Calculated properties

At the ωB97X-D3(BJ) level, the transition state for gas-phase ligand exchange between CuCl and Al(C₂H₅)₃ to give Cu(C₂H₅) and Al(C₂H₅)₂Cl (singlet path, step 2 of 2) shows a Cu-C Mayer bond order (longer additional bond between the two reactants) of 0.13, a Cu-H distance (additional bond between the two reactants) of 1.79 Å, a Cu-H Mayer bond order (additional bond between the two reactants) of 0.21 and a total Hirshfeld charge on the first reactant's atoms of 0.13 e.